* [Cu(CHO₂)(H₂O)₂] species in an aqueous medium, distorted T-shaped, singlet, ligand bound by 1 carboxyl O; ligand, in any protonation state: formate: B3LYP-D4/C-PCM with no outer waters bond length from Cu to the ligand's carboxyl O 1.921 Å, shortest bond length from Cu to water 1.967 Å, longest bond length from Cu to water 2.372 Å
* [Cu(C₆H₄NO₂)(H₂O)₄]⁺ dissolved in water, octahedral, doublet, ligand bound by 1 carboxyl O and 1 ring N; ligand, in any protonation state: picolinate: B3LYP-D4/C-PCM with no outer waters bond length from Cu to the ligand's carboxyl O 1.974 Å, bond length from Cu to the ligand's ring N 1.995 Å, shortest bond length from Cu to water 2.036 Å, longest bond length from Cu to water 2.401 Å
* aqueous [Cu(C5H7NO4)(H2O)3], square pyramidal, doublet, ligand bound by 1 amine N and 1 carboxyl O; ligand, in any protonation state: L-glutamate: B3LYP-D4/C-PCM with no outer waters bond length from Cu to the ligand's carboxyl O 1.963 Å, bond length from Cu to the ligand's amine N 2.004 Å, shortest bond length from Cu to water 2.041 Å, longest bond length from Cu to water 2.221 Å